{"compound": "calcium zinc oxide Ca₄ZnO₅", "space_group": "I4/m, no. 87", "system": "(130) surface plane", "method": "DFT (r2SCAN)", "surface energy γ [J m-2]": 0.73}
{"compound": "In3VO6", "space_group": "R-3", "system": "(12-32) surface", "method": "DFT (r2SCAN)", "surface energy γ [J m-2]": 1.12}
{"compound": "Na-In-Ga compound NaIn₂Ga", "space_group": "Pnma, no. 62", "system": "(110) surface plane", "method": "r2SCAN+rVV10", "surface energy γ [J m-2]": 0.63}
{"compound": "AgCuCdSnSe₄(213) slab", "space_group": "I4̄, no. 82", "method": "r2SCAN+rVV10", "surface energy γ [J m-2]": 0.56}
{"compound": "lithium ruthenium oxide Li₃RuO₄", "space_group": "P2/c, no. 13", "system": "(101̄) surface plane", "method": "DFT (r2SCAN)", "surface energy γ [J m-2]": 1.03}
{"compound": "stannite-type CuZn₂GaSe₄(102) slab", "method": "DFT (r2SCAN)", "surface energy γ [J m-2]": 0.45}
{"compound": "Ti-W-In compound Ti₂WIn", "space_group": "P4/mmm, no. 123", "system": "(001) surface plane", "method": "DFT (r2SCAN)", "surface energy γ [J m-2]": 1.59}
{"compound": "PbZn2SiN4", "space_group": "Pmn21", "system": "(120) surface", "method": "DFT (r2SCAN)", "surface energy γ [J m-2]": 1.40}
{"compound": "mercury tin arsenide HgSn₂As₂", "space_group": "R3̄m, no. 166", "system": "(011̄2) surface plane", "method": "r2SCAN+rVV10", "surface energy γ [J m-2]": 0.53}
{"compound": "SbTeSe₃(311̄) slab", "space_group": "P2₁/m, no. 11", "method": "r2SCAN+rVV10", "remark": "perhaps lowered by a distortion", "surface energy γ [J m-2]": 0.19}
{"compound": "wurtz-stannite Ag₂CdSiS₄(230) slab", "method": "DFT (r2SCAN)", "remark": "perhaps lowered by a distortion", "surface energy γ [J m-2]": 0.29}
{"compound": "potassium lithium zinc sulfide KLiZnS₂", "space_group": "I4̄m2, no. 119", "system": "(116) surface plane", "method": "r2SCAN+rVV10", "surface energy γ [J m-2]": 0.56}